With PBEsol, we obtain for Au-site Pt (PtAu) (next to 9 Au and 3 Cu) in rhombohedral Au-Cu compound Au3Cu2 in #166 (1 in 21) an average DOS within approximately ±0.4 eV of the Fermi level of 0.311 states/eV per atom. Calculations on cubic Pd-Cu-Sn compound Pd2CuSn in #225 with PBEsol yield a calculated energy band gap of 0.0 eV. Calculations on a neutral vacant Sb site (VSb) in hexagonal Ti4N2PSb in #187 (32-atom cell, from the pure elements) with HSE06 (remark: doubtful: it includes the strain energy of another functional's geometry) yield an E_form of 1.2 eV. Calculations on a (110)-oriented surface of tetragonal Ca-Hf-Zn compound CaHf4Zn5 in #123 (7.0 Å film) with HSE06 yield a work function Φ of 4.0 eV.